Calculated properties

- elementary step Ir(CF3C(O)CC(CF3)O)(ads) → Ir(ads) + CF3C(O)CC(CF3)O(ads) on the Ir(211) surface: r2SCAN+rVV10//rev-vdW-DF2 (remark: this method puts whole depositions too far uphill) ΔE of reaction with adsorbates at infinite separation -0.06 eV
- Si at the coincidence boundary between Ru (0001) and hexagonal wurtzite AlN (000-1) terminated by N, areal solute density 1/0.76 nm⁻², commensurate 4:3 surface cells, θ = 30°, ε(AlN) = 0.5%, 0.5%: r²SCAN (remark: not checked against measurements; an idealized interface, with no sites tried inside the AlN; includes a transfer of charge that parted faces wouldn't have) free-surface segregation energy of a solute from a substitutional site in bulk Ru to the AlN fracture surface (negative if bound) -2.75 eV
- Ti-substituted Pca2₁ HfO2, 12.5% of cation sites, zero stress, one Hf28Ti4O64 SQS supercell, coherent switching path through the t-phase: GGA-PBEsol (remark: the same calculation in r2SCAN+rVV10 missed its lab check; the tetragonal structure is distorted; real films switch at far lower fields) forward-switching intrinsic E_c, from the steepest gradient of the energy–polarization path 9.5 MV/cm, ideal coercive field from the steepest point of the switching energy profile, backward 16.2 MV/cm
- SF6 + bare TiN(111) (Ti-terminated) system, coverage 1.08 × 10¹⁴ cm⁻², molecular state: r2SCAN+rVV10 (remark: the slab's magnetism is unchecked; the slab's magnetism is probably much exaggerated; at best metastable, as a reacted form is lower in r2SCAN+rVV10) shortest bond from adsorbate F to surface Ti 2.78 Å, largest change in S-F bond length on adsorption 0.034 Å